First-principles data

| formula | symmetry | method | result |
|---|---|---|---|
| Cu2NiSnSe4 | C2 | r2SCAN+rVV10 | density 5.88 g/cm³; energy above competing phases 34 meV/atom; cohesive energy 3.75 eV/atom; states at Fermi level 0.11 per eV per atom |
| Al4Cr2Mn3O12 | I4_1/amd | r2SCAN+U | theoretical band gap 3.19 eV |